compound, case, method, remark, bulk modulus K (VRH) [GPa], arithmetic mean of the Voigt and Reuss shear moduli [GPa]
polar orthorhombic (Pca21) Hf0.5Zr0.5O2 with Se on 3.12% of the anion sites, "stress-free, one quasi-random Hf16Zr16O62Se2 cell", GGA-PBEsol, not checked against measurements, 200, 87
polar orthorhombic (Pca21) ZrO2 with Ge on 3.12% of the cation sites and uncompensated vacancies on 3.12% of the O sites, "stress-free, one quasi-random Zr31GeO62 cell", DFT-LDA, not checked against measurements, 204, 100